PBEsol predicts that hexagonal Co13Ti3 in P-6m2 has a V/N of 11 Å³/atom.